Within GGA-PBEsol, the (10-10) surface of Cr3Fe3GeAs2 (P-62m) (15.3 Å film) is found to have a mean density of states in a window of roughly ±0.2 eV centred on EF of 0.900 states/eV per atom, a spin polarization near the Fermi level of 22.19 % and a maximum site-projected spin moment of 2.737 μ_B.
Within HSE, tetragonal CHfSiZr (P4/mmm, no. 123) is found to have a mean density of states in a window of roughly ±0.2 eV centred on EF of 0.120 states/eV per atom.
Within HSE12s+SOC, hexagonal B4HfTa (11-20) (P6/mmm, no. 191) (film thickness 7.8 Å) is found to have a mean density of states in a window of roughly ±0.2 eV centred on EF of 0.172 states/eV per atom.
cubic BiRb3 (110) (film thickness 15.8 Å) was studied in AM05, where its mean density of states in a window of roughly ±0.2 eV centred on EF equals 0.553 states/eV per atom.
orthorhombic Co5Mn6Ni (001) (Immm, no. 71) (film thickness 12.0 Å) was studied in GGA-PBEsol, where its mean density of states in a window of roughly ±0.2 eV centred on EF equals 1.077 states/eV per atom, its spin polarization near the Fermi level equals 33.34 % and its maximum site-projected spin moment equals 3.314 μ_B.
triclinic ClCuI (100) (P-1, no. 2) (film thickness 16.2 Å) was studied in GGA-PBEsol, where its mean density of states in a window of roughly ±0.2 eV centred on EF equals 0.875 states/eV per atom.
The (11-20) surface of Sc4Ag2CuAl (R-3m) (11.8 Å film) was studied in r²SCAN+D3(BJ)-ATM, where its mean density of states in a window of roughly ±0.2 eV centred on EF equals 0.856 states/eV per atom.
Within r²SCAN+rVV10, hexagonal Ni2TeY2 (P-6m2, no. 187) is found to have a mean density of states in a window of roughly ±0.2 eV centred on EF of 1.095 states/eV per atom.
rhombohedral CGaZr2 (11-20) (R3m, no. 160) (film thickness 4.9 Å) was studied in r²SCAN, where its mean density of states in a window of roughly ±0.2 eV centred on EF equals 0.709 states/eV per atom.
tetragonal In4PdZn (101) (P4/mmm, no. 123) (film thickness 14.8 Å) was studied in HSE, where its mean density of states in a window of roughly ±0.2 eV centred on EF equals 0.364 states/eV per atom.
The (100) surface of FePt3 (I4/mmm) (3.9 Å film) was studied in N12, where its mean density of states in a window of roughly ±0.2 eV centred on EF equals 1.328 states/eV per atom, its spin polarization near the Fermi level equals -46.92 % and its maximum site-projected spin moment equals 3.111 μ_B.
Within GGA-PBEsol, the (010) surface of Ta3MoAs3P (Cm) (8.4 Å film) is found to have a mean density of states in a window of roughly ±0.2 eV centred on EF of 0.630 states/eV per atom.
hexagonal AlCCrTa (11-20) (P-6m2, no. 187) (film thickness 6.0 Å) was studied in GGA-PBEsol, where its mean density of states in a window of roughly ±0.2 eV centred on EF equals 0.619 states/eV per atom, its spin polarization near the Fermi level equals 15.18 % and its maximum site-projected spin moment equals 1.720 μ_B.
A film with its surfaces parallel to the (101) planes of Co2Ni4Zr (thickness: approx. 11 Å, indexing: ordered cell) was studied in GGA-PBEsol, where its mean density of states in a window of roughly ±0.2 eV centred on EF equals 1.211 states/eV per atom, its spin polarization near the Fermi level equals -48.78 % and its maximum site-projected spin moment equals 1.674 μ_B.
Hf2AlN (R-3m) was studied in HISS, where its mean density of states in a window of roughly ±0.2 eV centred on EF equals 0.281 states/eV per atom and its mean magnitude of the group velocity on the Fermi surface equals 6.452 10⁵ m/s.
Within r²SCAN, rhombohedral CGaV2 (R3m, no. 160) is found to have a mean density of states in a window of roughly ±0.2 eV centred on EF of 0.520 states/eV per atom and a mean magnitude of the group velocity on the Fermi surface of 3.311 10⁵ m/s.
The (101) surface of PtIn4 (P4/nbm) (8.5 Å film) was studied in HSE, where its mean density of states in a window of roughly ±0.2 eV centred on EF equals 0.354 states/eV per atom.
Within rev-vdW-DF2, the (101) surface of SrCu4Sn2 (I4/mcm) (5.6 Å film) is found to have a mean density of states in a window of roughly ±0.2 eV centred on EF of 0.553 states/eV per atom.
Within r²SCAN, tetragonal N4Nb2TaTi (110) (P4mm, no. 99) (film thickness 10.8 Å) is found to have a mean density of states in a window of roughly ±0.2 eV centred on EF of 0.360 states/eV per atom.
Within HLE17, orthorhombic Rh3W (100) (Pmmn, no. 59) (film thickness 4.3 Å) is found to have a mean density of states in a window of roughly ±0.2 eV centred on EF of 1.377 states/eV per atom.
Within GGA-PBEsol, tetragonal Ag2Au4Ca (101) (I4/mmm, no. 139) (film thickness 4.3 Å) is found to have a mean density of states in a window of roughly ±0.2 eV centred on EF of 0.349 states/eV per atom.
Within vdW-DF3-opt1, tetragonal As2BaNiZn (I-4m2, no. 119) is found to have a mean density of states in a window of roughly ±0.2 eV centred on EF of 0.584 states/eV per atom.
A (110) film of Ir4Rh4Ni (about 11 Å thick (on the ordered crystal's own axes), with Zn for the outermost Ir) was studied in HISS, where its mean density of states in a window of roughly ±0.2 eV centred on EF equals 0.751 states/eV per atom.
Within vdW-DF-C09, a (100) film of Y2Ni2Sn (about 7 Å thick (on the ordered crystal's own axes), with Pt for the outermost Ni) is found to have a mean density of states in a window of roughly ±0.2 eV centred on EF of 0.599 states/eV per atom.